| Formula | Space group | System | experimental value | Functional | Remark | Result |
|---|---|---|---|---|---|---|
| BeZnS2 | #160 | - | - | AM05 | - | average electron effective mass 0.38 m_e |
| HfZrGe2O8 | I-4m2 | - | - | PBEsol | - | elastic stiffness c13 142.7 GPa; elastic stiffness c33 446.7 GPa; elastic stiffness c44 88.09 GPa; ν (Hill average) 0.317; aggregate compressional wave velocity VP 7.102 km s⁻¹; vt (polycrystal) 3.675 km s⁻¹ |
| SrSnTi2O6 | #121 | - | - | MACE-MPA-0 (machine-learned potential) | - | average volume per atom 12.3 Å3/atom |
| W3NbS8 | #187 | -1.5% equibiaxial strain in (0001) | - | GFN1-xTB (tight binding) | - | average volume per atom 16.5 Å3/atom |
| In4SbAs2P | #111 | -3% biaxial strain parallel to (110), zero out-of-plane strain | - | PBEsol | - | energy relative to the unstrained structure 22.18 meV per atom; ⟨σ∥⟩ (tension positive) -4.298 GPa |
| Pb5Ge2Si5 | #156 | at 6 GPa | - | LDA | - | mean density of states in a window of roughly ±0.4 eV centred on EF 0.349 states/eV per atom |
| BaCaCd2O4 | P4/mmm | - | - | PBE | - | mass per unit volume 5.786 g/cc; nearest-neighbor distance averaged over all atoms 2.347 Å; unit-cell edge length a 4.391 Å; c-axis lattice parameter 6.938 Å; average Ba-site bond length (8 nearest neighbors) 2.892 Å |
| HfTiSnSiO8 | #119 | at 4 GPa | - | r²SCAN | - | calculated minimum direct energy gap 3.304 eV |
| TaNb5N6 | #8 | +3% biaxial strain parallel to (001), zero out-of-plane strain | - | PET-OMAD-S (machine-learned potential) | - | energy relative to the unstrained structure 38.64 meV per atom; ⟨σ∥⟩ (tension positive) 18.47 GPa |
| SrTi2HfO6 | #123 | - | - | PBEsol | - | mass per unit volume 6.710 g/cc; nearest-neighbor distance averaged over all atoms 2.053 Å; unit-cell edge length a 3.855 Å; c-axis lattice parameter 7.623 Å; average Hf-site bond length (12 nearest neighbors) 2.606 Å |
| spinel MnGa2O4 | - | -1.5% [110] uniaxial strain | - | MACE-MPA-0+D3(BJ) (machine-learned potential) | - | energy relative to the unstrained structure 1.262 meV per atom; σ (uniaxial, tension positive) -2.438 GPa |
| SnSi2Ge3 | P3m1 | - | - | GFN1-xTB (tight binding) | - | elastic stiffness c44 22.40 GPa |
| MgHg3S2Se2 | #8 | - | - | LDA | - | average volume per atom 25.8 Å3/atom |
| CSi9 | I-4m2 | - | - | MACE-MPA-0 (machine-learned potential) | without LO-TO splitting | highest phonon wavenumber at q = 0 (without LO–TO splitting) 535 cm⁻¹ |
| rutile (TiO2) | - | -3% equibiaxial strain in (001) | unstrained TiO2 (anatase, I41/amd): electron mass 1 m_e (smallest effective mass, slightly oxygen-deficient) | PW91 | doubtful | average electron effective mass 0.88 m_e |
| Ge2SeTe | R-3m | at 0.5 GPa | - | PBEsol | doubtful: the gap is so narrow that the bands may be crossed or inverted | calculated electronic band gap 0.07 eV |
| LaZn3Si2 | #191 | - | - | PET-OMAD-S (machine-learned potential) | - | G_Hill 26.87 GPa; Young's modulus (Voigt–Reuss–Hill average) 72.43 GPa; elastic stiffness c11 112.7 GPa; elastic stiffness c12 58.92 GPa; elastic stiffness c13 56.70 GPa; elastic stiffness c33 148.2 GPa |
| Ti5CN4 | I4/m | - | - | PBE | - | unit-cell edge length a 6.742 Å; c-axis lattice parameter 4.266 Å; mass per unit volume 5.266 g/cc; nearest-neighbor distance averaged over all atoms 2.113 Å |
| wurtzite AlSb | #186 | - | AlSb (zincblende, F-43m): smallest direct gap 2.22 eV | RPBE | - | calculated minimum direct energy gap 1.027 eV |
| HgS | P3121 | - | formation enthalpy -58.2 kJ/mol (298 K, red form) | PET-OMAD-S (machine-learned potential) | - | ΔEf -0.08 eV per atom |
| Ge3Si3N8 | C2 | - | - | PBEsol+D3(BJ) | doubtful | directional harmonic mean hole mass ⟨1/mh*⟩⁻¹ 1.374 m_e |
| Sb2OSe2 | #129 | ε = -3% along [100], all other strain components zero | - | optB88-vdW | - | calculated electronic band gap 0.00 eV |
| Ni2CN | P4/mmm | - | - | PBE | - | average volume per atom 8.5 Å3/atom |
| Ca2ZrTiO6 | #38 | - | - | PBEsol | - | ΔEf -3.20 eV per atom |